First-principles data

Q: What does GGA-PBEsol give for L12 Ag3Au?
A: The volume is 16.7 Å³ per atom.

Task: estimate the PET-MAD-S 1.6 (machine-learned potential) result for Cu2V3S6Te (space group P-62m, #189).
Answer: volume 16.8 Å³ per atom